Rb2PdF2Br2 (space group Pmm2); TM; mean electron mass 1.10 m_e
ZrMg2Ga (space group I4/mmm); HSE06; volume 20.6 Å³/atom
Pt₃Si (space group I4/mcm); HISS; density of states within about 0.4 eV of the Fermi level 0.218 states/eV per atom; highest zone-centre vibration of the computed cell 408.4 cm⁻¹
MgNiP (space group P-6m2); WC; theoretical band gap 0.00 eV
HfMo₃C₂N₂ (space group P3m1); r2SCAN; density 10.03 g/cm³; mean distance to the nearest neighbour 2.194 Å; lattice constant a 2.940 Å; lattice constant c 11.47 Å; mean distance from the Mo site to its 6 nearest neighbours 2.198 Å
BaHgSn (space group P-6m2); PBEsol; energy of formation -0.63 eV/atom
HfFeIrIn (space group F-43m); LDA; volume 15.3 Å³/atom
YCuP (space group P-62m), at the lattice parameters of YRuP; r2SCAN; density of states within about 0.2 eV of the Fermi level 0.776 states/eV per atom
Al₃P₂As (space group I-4m2); GFN1-xTB (tight binding); shear modulus (Hill average) 34.77 GPa; Young's modulus (Hill average) 89.35 GPa; elastic constant C11 123.7 GPa; elastic constant C12 30.69 GPa; elastic constant C13 53.97 GPa; elastic constant C33 98.59 GPa
K₂Ca₂I₅Br (space group P1); PET-OMat-S (machine-learned potential); transverse speed of sound in a polycrystal 1.177 km/s; elastic Debye temperature 110.5 K
Mo₂Si (space group I4/mcm); SevenNet-l3i5 (machine-learned potential); volume 14.6 Å³/atom
GaIn₃As₃Sb (space group P3m1); r2SCAN; theoretical band gap 0.00 eV
Cu₂PbTe₃ (space group Imm2); PBEsol; elastic Debye temperature 152.0 K
V2AlC MAX phase (space group P63/mmc), +4.5% uniaxial strain along [1-100]; r2SCAN; volume 12.1 Å³/atom
Mo₅Pt₃ (space group Cmmm); HSE06; volume 15.0 Å³/atom
AuInSn (space group Ima2); LDA; density of states within about 0.2 eV of the Fermi level 0.444 states/eV per atom